First-principles data

According to WC, hexagonal PdCo3 in P-6m2 has an electronic density of states near the Fermi level (within about 0.2 eV) of 1.030 states/eV per atom, a Fermi-surface average of vF of 2.902 10⁵ m/s, a degree of spin polarisation around EF of -69.66 % and a maximum local spin moment of 1.826 μB. At the DFT (PBEsol) level, tetragonal NiCo5Nb2Ti2 in P4/mmm shows an electronic density of states near the Fermi level (within about 0.2 eV) of 1.113 states/eV per atom, a degree of spin polarisation around EF of 7.51 % and a maximum local spin moment of 1.077 μB. At the r²SCAN+rVV10 level, hexagonal Co6WNb in P-6m2 shows an electronic density of states near the Fermi level (within about 0.2 eV) of 0.894 states/eV per atom. At the DFT-LDA level, TaNbAsP in Cm (-0.75% biaxial strain in the (010) plane) shows an electronic density of states near the Fermi level (within about 0.2 eV) of 0.161 states/eV per atom. According to vdW-DF, Bi in I41/amd has an electronic density of states near the Fermi level (within about 0.2 eV) of 0.595 states/eV per atom and a Fermi-surface average of vF of 13.16 10⁵ m/s. At the DFT (PBE) level, trigonal Ba2GeVS6 in P-3m1 shows an electronic density of states near the Fermi level (within about 0.2 eV) of 0.353 states/eV per atom, a degree of spin polarisation around EF of 98.61 % and a maximum local spin moment of 1.046 μB. At the r²SCAN+rVV10 level, hexagonal InTaSe2 in P-6m2 shows an electronic density of states near the Fermi level (within about 0.2 eV) of 0.368 states/eV per atom and a Fermi-surface average of vF of 5.146 10⁵ m/s. At the WC level, monoclinic Pb2SiC in Cm (remark: doubtful) shows an electronic density of states near the Fermi level (within about 0.2 eV) of 0.333 states/eV per atom. According to DFT (PBEsol), Hf3Zr2C5 in R-3m (+1.8% shear strain between [0001] and [1-100]) has an electronic density of states near the Fermi level (within about 0.2 eV) of 0.146 states/eV per atom, an energy relative to the unstrained structure of 2.437 meV per atom and a shear stress component of 3.530 GPa. According to DFT (PBEsol), rhombohedral TaHfCSi in R3m has an electronic density of states near the Fermi level (within about 0.2 eV) of 0.558 states/eV per atom and a Fermi-surface average of vF of 4.563 10⁵ m/s. At the r²SCAN+rVV10 level, cubic Ni3Zr in Pm-3m (remark: doubtful: the average over energy may be far from the value at the Fermi level itself, and can even change the other way) shows an electronic density of states near the Fermi level (within about 0.2 eV) of 1.137 states/eV per atom and a Fermi-surface average of vF of 1.187 10⁵ m/s. According to DFT (PBE), tetragonal Cu4PtPdCo2 in P4mm (on the lattice of Co2NiPtCu4) has an electronic density of states near the Fermi level (within about 0.2 eV) of 0.695 states/eV per atom, a degree of spin polarisation around EF of -49.06 % and a maximum local spin moment of 1.773 μB. At the r2SCAN meta-GGA level, NiCo2Si6 in P-3m1 shows an electronic density of states near the Fermi level (within about 0.2 eV) of 0.211 states/eV per atom. According to DFT-LDA, MoRu in P4/mmm (on the lattice of NbRu) has an electronic density of states near the Fermi level (within about 0.2 eV) of 1.554 states/eV per atom and a Fermi-surface average of vF of 4.058 10⁵ m/s. According to DFT (PBEsol), orthorhombic Si4CGe3 in Amm2 (+1.5% uniaxial strain along [100]) has an electronic density of states near the Fermi level (within about 0.2 eV) of 0.136 states/eV per atom. At the DFT (PBE) level, hexagonal MgAgN in P6_3/mmc (remark: doubtful) shows an electronic density of states near the Fermi level (within about 0.2 eV) of 0.169 states/eV per atom. According to WC, bcc rubidium has an electronic density of states near the Fermi level (within about 0.2 eV) of 0.896 states/eV per atom and a Fermi-surface average of vF of 7.358 10⁵ m/s. At the DFT (PBEsol) level, In2Sb2Se3Te3 in Imm2 (-2% uniaxial strain along [001]) (remark: doubtful) shows an electronic density of states near the Fermi level (within about 0.2 eV) of 0.380 states/eV per atom. According to DFT-LDA, niobium gallium carbide MAX phase has an electronic density of states near the Fermi level (within about 0.2 eV) of 0.440 states/eV per atom. At the TPSS level, orthorhombic Co2TaTi in Pmm2 shows an electronic density of states near the Fermi level (within about 0.2 eV) of 0.968 states/eV per atom and a Fermi-surface average of vF of 2.623 10⁵ m/s. According to DFT (PBE), rhombohedral CSi7 in R3 has an electronic density of states near the Fermi level (within about 0.2 eV) of 0.125 states/eV per atom. According to r2SCAN meta-GGA, ZrPtNi2Si4 in Pm (+3% shear strain between [010] and [001]) has an electronic density of states near the Fermi level (within about 0.2 eV) of 0.370 states/eV per atom, an energy relative to the unstrained structure of 2.609 meV per atom and a shear stress component of 1.885 GPa. According to DFT-LDA, fcc nickel has an electronic density of states near the Fermi level (within about 0.2 eV) of 1.604 states/eV per atom, a Fermi-surface average of vF of 2.969 10⁵ m/s, a degree of spin polarisation around EF of -79.61 %, an arithmetic mean of the Voigt and Reuss shear moduli of 112.9 GPa, a modulus of elasticity (Hill average) of 295.7 GPa and a c11 of 353.1 GPa. Measurements on it find a shear modulus of 75 GPa (fcc), a Young's modulus of 207 GPa (bulk) and a C11 of 246.5 GPa (cubic, single crystal, 298 K). According to DFT-LDA, rhombohedral AlBiTiScO6 in R3 has an electronic density of states near the Fermi level (within about 0.2 eV) of 0.394 states/eV per atom and a maximum local spin moment of 0.000 μB.